DFT results

## Sc(CH3NC(CH3)NCH2) adspecies on (111)-oriented Al3Sc ending in a mixed Al/Sc layer
RPBE//rev-vdW-DF2 results
remark: the same calculation in rev-vdW-DF2 missed its lab check
formation energy relative to Sc(s), CH4(g), NH3(g) and H2(g): 4.46 eV

## BN adsorbed on Si-terminated MnP-type RhSi(011) (axes b < a < c)
RPBE//rev-vdW-DF2 results
remark: the same calculation in rev-vdW-DF2 missed its lab check
E_form (ref. BH3(g), NH3(g), H2(g)): 0.13 eV

## interstitial hydrogen near the interface between amorphous HfO2 and the underlying amorphous SiO2, 2.1 Å into a-SiO2 from interface 1, q = +1: 1 O neighbors, q = -1: 1 Hf + 1 Si neighbors, EF = E_VBM(a-HfO2), H2 molecule reference
r²SCAN results
remark: one site in one model; not checked against measurements
formation energy of the +1 charge state: -2.41 eV

## Cu(CH3C(O)CHC(CH2)O)(P(CH3)3) adsorbed on Cu(111)
optB88-vdW//rev-vdW-DF2 results
remark: the same calculation in rev-vdW-DF2 missed its lab check
formation energy referenced to solid Cu and gas-phase CH4, H2O, PH3 and H2: 5.40 eV

## MoCp adsorbed on Si-terminated Mo3Si(110)
r²SCAN+rVV10//rev-vdW-DF2 results
remark: the same calculation in rev-vdW-DF2 missed its lab check
formation energy relative to Mo(s), CH4(g) and H2(g): 4.88 eV

## CCHCHC adsorbed on Co(0001)
rev-vdW-DF2 results
remark: this method missed its lab check
formation energy relative to CH4(g) and H2(g): 4.59 eV

## Cu(CH3N(CH3)CH2C(CH3)O) adsorbed on Al-terminated θ-CuAl2(001)
rev-vdW-DF2 results
remark: this method missed its lab check
formation energy referenced to solid Cu and gas-phase CH4, H2O, NH3 and H2: 3.24 eV

## CH3C(CH)CHC(CH2)CH3 adsorbed on Ru(10-15)
optB88-vdW//rev-vdW-DF2 results
remark: the same calculation in rev-vdW-DF2 missed its lab check
formation energy relative to CH4(g) and H2(g): 4.35 eV

## CH adsorbate on Al3Ta(110), Al-terminated
rev-vdW-DF2 results
remark: this method missed its lab check
formation energy relative to CH4(g) and H2(g): 1.43 eV

## Mo(C6H6) adsorbed on Mo(110) precovered with 4.5 CN per nm², 1.12 nm² cell
RPBE//rev-vdW-DF2 results
remark: the same calculation in rev-vdW-DF2 missed its lab check on clean surfaces; the layer rearranges into a higher form than its reference, and a lower one may exist
formation energy relative to Mo(s), CH4(g) and H2(g): 6.39 eV

## Ni(CH2CHCH2)_ad on the NiAl(110) facet terminated by both Al and Ni and already bearing Al(CH3) at a surface density of 6.4 nm⁻², periodic surface cell of 0.94 square nanometres
RPBE//rev-vdW-DF2 results
remark: the same calculation in rev-vdW-DF2 missed its lab check on clean surfaces; the layer rearranges into a higher form than its reference, and a lower one may exist
formation energy relative to Ni(s), CH4(g) and H2(g): 4.94 eV
E_ads − E_ads(clean surface), positive if weaker: 1.23 eV

## Ir(CH2CCH2)(CO)3* on Si-terminated IrSi(011) (setting with b < a < c)
optB88-vdW//rev-vdW-DF2 results
remark: the same calculation in rev-vdW-DF2 missed its lab check
formation energy relative to Ir(s), CH4(g), H2O(g) and H2(g): 6.72 eV